compound  space group  case  theory  remark  result
Rb2PoBr6 (1 1 1) surface  Fm-3m, cubic  6.2 Å film  HSE06 hybrid DFT  -  electron affinity 3.43 eV
Mo2WNb2S10  Cm, monoclinic  sheet, 1 layer  rVV10  -  work function 6.01 eV
Ca2Ti3O8  C2/m  -  rigid-ion Morse (force field)  -  volume 12.7 Å³ per atom
Zr4GaSb  P4/mcc  Hg substituting for Ga, 1 in 4  HSE06 hybrid DFT  doubtful: it includes the strain energy of another functional's geometry  substitution energy 1.48 eV
NiCo2Rh (1 1 0) surface  P4mm, tetragonal  5.4 Å film  HSE06 hybrid DFT  doubtful: the cells may be in different spin or electronic states, so their differences needn't come from the stated change  work function 4.42 eV
Al8NiSc2  P4/mmm, tetragonal  neutral Ni_Sc defect, 44-atom cell, from the pure elements  PET-OMat-S (machine-learned potential)  -  defect formation energy 1.75 eV
AuPt2Ba6 (10-10) surface  P-31m, trigonal  6.8 Å film  PET-MAD-S 1.6 (machine-learned potential)  -  surface energy 0.57 J/m²
Y6N5F (0 1 0) surface  C2/m, monoclinic  10.3 Å film  HSE12s  doubtful: it includes the strain energy of another functional's geometry  surface energy 2.54 J/m²
Ag8As  I4/mmm, tetragonal  -  r2SCAN+SOC  -  density of states within about 0.4 eV of the Fermi level 0.282 states/eV per atom
Tl2PdBr4  P4/mmm  neutral Tl-on-Pd antisite, 28-atom cell, from the pure elements  GGA-PBEsol  doubtful: it includes the strain energy of another functional's geometry  defect formation energy -0.49 eV
Ca2Ta2O7  Fd-3m  Fe substituting for Ta, 1 in 8  PBEsol0  -  calculated gap between filled and empty levels 1.236 eV; net spin moment of the cell 3 μB; largest spin moment on one atom 2.780 μB
AlAgBaGe2  I-4m2, tetragonal  neutral Al_Ag defect, 25-atom cell, from the pure elements  SevenNet-0 (machine-learned potential)  -  defect formation energy -0.07 eV
InBPAs  Pmm2, orthorhombic  neutral In_P defect, 32-atom cell  r2SCAN meta-GGA  -  density of states within about 0.4 eV of the Fermi level 0.123 states/eV per atom
InGe  P4/mmm, tetragonal  -  HSE06 hybrid DFT  doubtful: it includes the strain energy of another functional's geometry  energy of mixing from In and Ge in the I4/mmm structure 34.93 meV/atom
Zn4Hg2S5Se  P3m1, trigonal  In_Hg defect (site 1 of 2), 1 in 6  r2SCAN meta-GGA  -  calculated widest gap near the Fermi level 0.752 eV; calculated gap between filled and empty levels 0.000 eV
Sn2CdBeAs4 (1 0 0) surface  I-4, tetragonal  14.5 Å film  r2SCAN+rVV10  -  calculated band gap 1.03 eV
hexagonal CrSi2  -  neutral V_Cr defect, 27-atom cell  GGA-PBEsol  -  calculated gap between filled and empty levels 0.000 eV
PtAg2F6  R-3, rhombohedral  Zn_Ag defect, 1 in 8  r2SCAN meta-GGA  -  substitution energy -1.06 eV
Ba2GaBi5  I4mm  Sn substituting for Bi (12-fold site), 1 in 20  HSE06 hybrid DFT  doubtful  density of states within about 0.4 eV of the Fermi level 0.397 states/eV per atom
CoIrHfSc  F-43m, cubic  -  r2SCAN+rVV10  -  density of states within about 0.4 eV of the Fermi level 0.337 states/eV per atom; spin polarisation near the Fermi level 64.10 %; largest spin moment on one atom 1.483 μB
Cu4Au (0 1 0) surface  Immm, orthorhombic  7.1 Å film  BEEF-vdW  -  density of states within about 0.2 eV of the Fermi level 0.294 states/eV per atom
Zr2Lu2O7 (1 1 0) surface  C2/m, monoclinic  5.4 Å film  GGA-PBEsol  -  ionization potential 6.54 eV
InLa2 (0 0 1) surface  Pnma, orthorhombic  14.6 Å film  r2SCAN meta-GGA  -  work function 3.20 eV
Al3NbTi2  Cmmm, orthorhombic  -  HSE06 hybrid DFT  -  density of states within about 0.4 eV of the Fermi level 0.470 states/eV per atom
ordered Mg0.5Zn1.5CuO3  P31m, trigonal  -  AM05  -  net moment 0.17 μB per atom
ordered PtSe1.5Te0.5  P3m1, trigonal  -  r2SCAN+D3(BJ)  -  lattice constant a 3.819 Å; lattice constant c 20.57 Å
MgCd4HgTe6  Cm  Cl substituting for Te (site 1 of 6), 1 in 18  MACE-MPA-0 (machine-learned potential)  -  substitution energy -0.34 eV
Mg2CoBr6  P-31m  sheet, 1 layer  HSEsol  -  largest spin moment on one atom 2.649 μB
Ru3WGe4  R3, rhombohedral  neutral Ge_Ru defect, 32-atom cell  r2SCAN meta-GGA  -  density of states within about 0.4 eV of the Fermi level 0.517 states/eV per atom
InSbSeTe2  R-3m  sheet, 1 layer  r2SCAN+rVV10  doubtful: it includes the strain energy of another functional's geometry  energy of formation -0.27 eV per atom
Bi3Pt2Mg8  Cmmm, orthorhombic  -  BLYP  doubtful: it includes the strain energy of another functional's geometry  energy of formation -0.45 eV per atom
Si2CSn (1 0 0) surface  Fmm2, orthorhombic  5.5 Å film  DFT-LDA  -  electron affinity 4.71 eV